{"compound": "amorphous Si-La-O-N (cation ratio Si:La = 92:8, N/(N+O) = 0.65)", "method": "r²SCAN with HSE06's shift", "remark": "a learned potential made the glass", "refractive index n at λ = 633 nm": 1.912}
{"compound": "amorphous Ge–Si–As–Te–Se (5 at.% Ge, 13 at.% Si, 27 at.% As, 28.6 at.% Te and 26.4 at.% Se)", "method": "r²SCAN+D3", "remark": "a learned potential made the glass", "per-atom formation energy [eV atom⁻¹]": -0.0606}
{"compound": "amorphous As–Te–Se–S (50 at.% As, 17 at.% Te, 28 at.% Se and 5 at.% S)", "method": "r²SCAN+rVV10", "remark": "a learned potential made the glass", "ρ [g/cm^3]": 4.665, "Young's modulus [GPa]": 17.0, "mean number of nearest neighbours": 2.52, "bond length averaged over all bonds [Å]": 2.493, "energy of formation ΔEf [eV atom⁻¹]": 0.0310}
{"compound": "amorphous Si72Ca17Y11 oxide", "method": "r²SCAN+rVV10", "remark": "a learned potential made the glass", "ρ [g/cm^3]": 2.768, "Young's modulus [GPa]": 71.1, "⟨CN_cation⟩": 4.57, "bond length averaged over all bonds [Å]": 1.890, "energy of formation ΔEf [eV atom⁻¹]": -3.14}
{"compound": "amorphous silicon aluminum boron oxide (Al/(Si+Al+B) = 0.11, B/(Si+Al+B) = 0.1)", "method": "r²SCAN with HSE06's shift", "remark": "a learned potential made the glass", "calculated E_Tauc [eV]": 7.52, "refractive index n at λ = 633 nm": 1.471}
{"compound": "amorphous tantalum zirconium silicon oxide (Zr/(Ta+Zr+Si) = 0.1, Si/(Ta+Zr+Si) = 0.08)", "method": "DFT (r2SCAN)", "remark": "a learned potential made the glass", "static dielectric constant": 16.1}
{"compound": "amorphous Sn–Se (15 at.% Sn and 85 at.% Se)", "method": "DFT (r2SCAN)", "remark": "a learned potential made the glass", "static dielectric constant": 9.16}
{"compound": "amorphous Ga–As–Se (20 at.% Ga, 44 at.% As and 36 at.% Se)", "method": "DFT (r2SCAN)", "remark": "a learned potential made the glass", "static dielectric constant": 13.4}
{"compound": "amorphous Si50Y32Al18 oxide", "method": "DFT (r2SCAN)", "remark": "a learned potential made the glass", "static dielectric constant": 8.83}
{"compound": "amorphous Si₂C₃ (2.815 g/cm3)", "method": "r²SCAN+rVV10", "remark": "a learned potential made the glass", "Young's modulus [GPa]": 295, "bond length averaged over all bonds [Å]": 1.855, "energy of formation ΔEf [eV atom⁻¹]": 0.344, "pressure P [GPa]": -7.2}
{"compound": "amorphous Ge–Se–S (24 at.% Ge, 46 at.% Se and 30 at.% S)", "method": "r²SCAN with HSE06's shift", "remark": "a learned potential made the glass", "refractive index n at λ = 1550 nm": 2.265}
{"compound": "amorphous Si58B22Na12P8 oxide", "method": "r²SCAN+rVV10", "remark": "a learned potential made the glass", "ρ [g/cm^3]": 2.243, "Young's modulus [GPa]": 49.4, "⟨CN_cation⟩": 3.98, "bond length averaged over all bonds [Å]": 1.711, "energy of formation ΔEf [eV atom⁻¹]": -2.77}